[r2SCAN+rVV10] Ga2TaSe5 (space group P1): formation energy from the elements = -0.7 eV per atom
[r2SCAN] W4Si3 (space group I4/mcm): formation energy from the elements = 0.1 eV per atom
[r2SCAN+U] FeTi2O6 (space group P42/mnm): formation energy from the elements = -2.6 eV per atom
[r2SCAN] NbInSn (space group P4/nmm): formation energy from the elements = 0.0 eV per atom
[r2SCAN] LaPtC2 (space group Amm2): formation energy from the elements = -0.4 eV per atom
[r2SCAN+rVV10] Pd2SnS12 (space group P1): formation energy from the elements = -0.2 eV per atom
[r2SCAN+rVV10] Au3TaSe4 (space group P-43m): formation energy from the elements = -0.3 eV per atom
[r2SCAN] WNF (space group P3): formation energy from the elements = -1.3 eV per atom
[r2SCAN] La8Fe4Ti4SiAs3N12 (space group Pm): formation energy from the elements = -1.4 eV per atom
[r2SCAN] NiBe3 (space group Fm-3m): formation energy from the elements = -0.3 eV per atom
[r2SCAN] Cu2ScAlO4 (space group P3): formation energy from the elements = -2.4 eV per atom
[r2SCAN] HfSn3 (space group Cmmm): formation energy from the elements = -0.2 eV per atom